{"formula": "Al₂Ca₂O₉Sn₂", "sg": "Pbcn, #60", "case": "Cr at the Sn position, in the growth that favours it most", "xc": "r2SCAN with HSE06 band edges", "formation energy with the Fermi level at midgap [eV]": 0.77}
{"formula": "CdGaSSb", "sg": "R3m, #160", "xc": "r2SCAN+rVV10", "F_vib(200 K) [meV per atom]": 1}
{"formula": "FeO₆PdSb", "sg": "P-31c, #163", "xc": "r2SCAN with spin–orbit coupling", "mL(Fe) with spins along the c direction [μ_B]": 0.015, "Fe orbital moment for magnetization along [1 −1 0] [μ_B]": 0.020}
{"formula": "MnO₈Rh₂Te", "sg": "P2/m, #10", "xc": "r2SCAN+U", "relative change in magnetic moment per unit volumetric strain, (dM/M)/(dV/V)": 1.13}
{"formula": "Mn6AlGe", "sg": "P4/mmm", "xc": "r²SCAN", "Ge quadrupolar coupling constant CQ (absolute value) [MHz]": 9.34, "highest Ge NQR frequency [MHz]": 1.56}
{"formula": "FeCl2", "sg": "C2/m", "xc": "r2SCAN+U+rVV10 shifted to the HSE06 gap", "E_onset (direct absorption, α = 1/μm) [eV]": 3.64, "calculated absorption onset energy minus bandgap [eV]": 0.61, "E_onset (direct absorption, α = 10/μm) [eV]": 5.24, "absorption coefficient at 589 nm from direct transitions [per μm]": 0.00, "η_max of an ideal 0.5 μm thick solar cell (direct transitions only) [%]": 1.3}
{"formula": "AuClCs₂", "sg": "Cmcm, #63", "xc": "r2SCAN+rVV10", "EFG Vzz (Au) [×10²¹ V/m²]": 18.5, "(Vxx − Vyy)/Vzz at the Au site": 0.41, "Au quadrupolar coupling constant CQ (absolute value) [MHz]": 245, "highest Au NQR frequency [MHz]": 126}
{"formula": "talc-1A (H₂Mg₃O₁₂Si₄)", "case": "at 300 K", "xc": "r2SCAN+rVV10", "κL,a [W/m·K]": 24, "κL along b [W/m·K]": 25, "expt.": "thermal conductivity = 11.5 W/(m K) (talc, in the basal plane, parallel to cleavage plane, average)"}
{"formula": "AuBa₅Rh₂", "sg": "I4/mcm, #140", "xc": "r²SCAN", "EFG Vzz (Au) [×10²¹ V/m²]": -15.3, "(Vxx − Vyy)/Vzz at the Au site": 0.00, "Au quadrupolar coupling constant CQ (absolute value) [MHz]": 202, "highest Au NQR frequency [MHz]": 101}
{"formula": "Rb2CaNp3O12", "sg": "C2/m", "xc": "HSE", "max abs(m) in Np atomic spheres [μ_B]": 0.96}
{"formula": "Sc₀.₇Mg₀.₃O₀.₈₂N₀.₃₅ on top of monolayer WS₂", "xc": "r2SCAN with hybrid band edges", "remark": "a learned potential made the glass; this method failed its lab check", "hole tunneling barrier [eV]": -0.34}
{"formula": "Cd₂HgO₃", "sg": "R-3m, #166", "case": "Hg self-interstitial, in equilibrium with the phases into which the crystal would decompose", "xc": "r2SCAN with HSE06 band edges", "remark": "further charges may be stable", "formation energy at the VBM for charge state +2 [eV]": 0.61, "formation energy at the VBM for charge state +1 [eV]": 1.85}